HSEsol predicts that CoRh2Pt (#119) (remark: without LO-TO splitting) has a highest phonon wavenumber at q = 0 (without LO–TO splitting) of 267 cm^-1. r2SCAN+D3(BJ) predicts that Si3GeTe4I4 (#1) (-2.25% biaxial strain in (010), no Poisson relaxation) has a min. optical phonon freq. at Γ (imag. as negative) of 31.56 cm^-1. r2SCAN+D3(BJ) predicts that ordered Al0.25Ga0.75N (#121) has a static k value of 9.2. LDA predicts that RbKLi2Se2 (P4mm) (-3% biaxial strain in the (110) plane) has a calculated Eg of 2.61 eV. r2SCAN+rVV10 predicts that MgCd2Hg2O5 (P1) has an atomic volume of 15.6 A^3/atom. TASK predicts that TaCo2B2 (#139) ((110) biaxial strain, ε = -0.75%) has a calculated Eg of 0.00 eV. r2SCAN gives Hf2ZrVN4 (#47) a magnetic moment of 0.27 μ_B/atom. r2SCAN predicts that CsKCa2Sb2 (#99) has an orientationally averaged electronic relative permittivity εr,∞ of 5.525 and a directionally averaged long-wavelength refractive index of 2.351.